{"compound": "AlNi2Rh", "space_group": "P4/mmm", "method": "DFT-r2SCAN", "average volume per atom [Å3/atom]": 12.0}